Q: What does RPBE//rev-vdW-DF2 give for the reaction Mo(N(CH3)2)4* → Mo(N(CH3)2)3* + N(CH3)2* on Mo(110) precovered with 24.0 B per nm² (periodic surface cell of 1.75 square nanometres) (remark: the saddle has no imaginary mode on a rigid slab; the surface itself rearranges; the search may have missed a lower arrangement of the layer; the clean surface's value is doubtful; the top lies below the separated reactants or products)?
A: The change in transition-state energy from the clean surface, with both energies relative to the gas is -0.53 eV.

Task: estimate the optB88-vdW//rev-vdW-DF2 result for the reaction Ru(C6H6)(tmm)* → Ru(CH2C(CH)CH2)(C6H6)* + H* on Ru(0001) precovered with 12.6 O per nm² (1.59 nm² cell, tmm: trimethylenemethane) (remark: the same calculation in rev-vdW-DF2 missed its lab check on clean surfaces' barriers; the barrier may be too low, as DFT didn't follow the whole path; it binds differently on the clean surface; the clean surface's cell may differ in width).
Answer: change in transition-state energy from the clean surface, with both energies relative to the gas 1.05 eV

Task: estimate the rev-vdW-DF2 result for the dissociation of adsorbed N2H4 into 2 adsorbed NH2 on Rh(111) at an acac precoverage of 1.9 nm⁻² (1.57 nm² cell, acac: acetylacetonate) (remark: this method missed its lab check on clean surfaces' barriers; the clean surface's cell may differ in width).
Answer: change in transition-state energy from the clean surface, with both energies relative to the gas -0.16 eV

Task: estimate the RPBE//rev-vdW-DF2 result for the reaction O2* → 2 O* on Ir(111) precovered with 1.9 (MeCp) per nm² (periodic surface cell of 1.61 square nanometres) (remark: the clean surface's cell may differ in width).
Answer: change in transition-state energy from the clean surface, with both energies relative to the gas -0.11 eV